Mg₄Pd₁₅Sb [P4/mmm, #123]
functional: r2SCAN meta-GGA
mean atoms-in-molecules (AIM) charge on Mg: 1.62 e
mean atoms-in-molecules (AIM) charge on Pd: -0.48 e
mean atoms-in-molecules (AIM) charge on Sb: 0.70 e

Ag₃NiF₇ [C2/m, #12]
functional: HSE06 hybrid DFT
computed bandgap energy: 1.13 eV

TeSe4 [Cc]
functional: r2SCAN+rVV10 shifted to the HSE06 gap
n_∞: 3.36
high-frequency dielectric constant ε_∞: 11.3
index of refraction n for 589 nm light: 3.87
static electronic birefringence: 0.747
optical anisotropy Δn (589 nm): 0.755
direct absorption onset at α = 1 μm⁻¹: 1.31 eV

ThHg₂ [P6₃/mmc, #194]
functional: r2SCAN meta-GGA
K_0: 88 GPa

ScHfIn2 [P4/mmm]
functional: r2SCAN meta-GGA
largest local spin moment inside an integration sphere: 0.45 μ_B

CaPd₂Al₃ [P6/mmm, #191]
functional: r2SCAN meta-GGA
nearest-neighbour bond length d(Pd–Al): 2.58 Å
nearest-neighbour bond length d(Ca–Pd): 2.97 Å

Ba₂PdO₃ [Immm, #71]
functional: r2SCAN meta-GGA
average volume of barium atoms by Bader partitioning: 23.3 Å^3
average volume of palladium atoms by Bader partitioning: 17.2 Å^3
average volume of oxygen atoms by Bader partitioning: 13.7 Å^3

Pt2AuZn8 [Immm]
functional: r2SCAN meta-GGA
ħω_p (intraband, unscreened): 6.51 eV
lowest of the three principal unscreened plasma energies: 5.19 eV
lowest plasmon energy: 13.09 eV
quasi-static Q_LSPR (−ε_1/ε_2) at 633 nm: 1.1
solar absorptance α_s (opaque): 26 %
luminous transmittance T_lum for a 10 nm thin film: 29 %

BaCl₂F₈ [I4̄, #82]
functional: r2SCAN shifted to the HSE06 gap
n_∞: 1.70
high-frequency dielectric constant ε_∞: 2.88
index of refraction n for 589 nm light: 1.73
static electronic birefringence: 0.212
optical anisotropy Δn (589 nm): 0.228
Abbe's number: 33

C₈H₈FNO₂ [P2₁/c, #14]
functional: r2SCAN+rVV10
volume: 9.1 Å³/atom

MnAuAsO [P4/nmm, #129]
functional: r2SCAN meta-GGA
remark: elastically unstable
stiffness coefficient c11: 101 GPa
stiffness coefficient c12: 111 GPa
stiffness coefficient c13: 52.2 GPa
stiffness coefficient c33: 66.5 GPa
stiffness coefficient c44: 11.2 GPa
stiffness coefficient c66: 48.5 GPa

PdTi₃S₆ [R3̄, #148]
functional: r2SCAN meta-GGA
volume: 18.1 Å³/atom

SrPd₂Sb [R3̄m, #166]
functional: r2SCAN meta-GGA
R at λ = 450 nm: 25 %
R at λ = 550 nm: 55 %
R at λ = 633 nm: 58 %
R at λ = 650 nm: 59 %

Cs₃AcF₇ [Cm, #8]
functional: r2SCAN shifted to the HSE06 gap
refractive index n along [010] at λ = 589 nm: 1.44
index of refraction at 21° to the a-axis for a wavelength of 589 nm: 1.45
n (λ = 589 nm, E at 14° to c): 1.56

K₃Sr₂NpS₆ [C2/m, #12]
functional: r2SCAN+rVV10
E above hull: 18 meV/atom
cohesive energy: 4.39 eV/atom
density: 3.61 g/cc
SOC-corrected formation energy: -1.891 eV/atom

Ni₇P₄ [P6̄m2, #187]
functional: r2SCAN meta-GGA
D(E_F): 0.66 per eV per atom